First-principles data

tantalum nitride [No. 187], vacancy-assisted scandium migration, on Ta's site, paired with a vacancy of Ta, rich limits set by the pure elements or spontaneous vacancies, ignoring other compounds
functional: optB86b-vdW on r2SCAN geometries
remark: the same calculation in r2SCAN missed its lab check; diffusion in real samples may be far faster
activation energy of diffusion with equilibrium vacancies (Ta-rich): 6.93 eV
activation energy of diffusion with equilibrium vacancies (N-rich): 4.27 eV

diniobium nitride [No. 162], vacancy-assisted osmium migration, on Nb's site, paired with a vacancy of Nb, rich limits set by the pure elements or spontaneous vacancies, ignoring other compounds
functional: DFT (r2SCAN)
remark: this method missed its lab check; diffusion in real samples may be far faster
activation energy of diffusion with equilibrium vacancies (Nb-rich): 5.46 eV
activation energy of diffusion with equilibrium vacancies (N-rich): 3.88 eV

tungsten disilicide [No. 139], vacancy-assisted palladium migration, on Si's site, paired with a vacancy of Si, rich limits set by the pure elements or spontaneous vacancies, ignoring other compounds
functional: DFT (r2SCAN)
remark: this method missed its lab check; may not be converged with the cell's size; diffusion in real samples may be far faster
activation energy of diffusion with equilibrium vacancies (W-rich): 2.49 eV
activation energy of diffusion with equilibrium vacancies (Si-rich): 2.95 eV

tantalum hemicarbide [No. 164], vacancy-assisted rhodium migration, on Ta's site, paired with a vacancy of Ta, rich limits set by the pure elements or spontaneous vacancies, ignoring other compounds
functional: optB86b-vdW on r2SCAN geometries
remark: the same calculation in r2SCAN missed its lab check; diffusion in real samples may be far faster
activation energy of diffusion with equilibrium vacancies (Ta-rich): 8.01 eV
activation energy of diffusion with equilibrium vacancies (C-rich): 7.02 eV